First-principles data

Formula & System & Theory & Remark & Reaction energy relative to isolated adsorbed species, without coadsorbate interactions [eV] \\
\hline
reaction Ru(tmm)* → Ru(CH2C(CH)CH2)* + H* on Ru(0001) precovered with 11.8 O per nm² & 1.02 nm² cell, tmm: trimethylenemethane & r2SCAN+rVV10//rev-vdW-DF2 & this method puts whole depositions too far uphill & 0.93 \\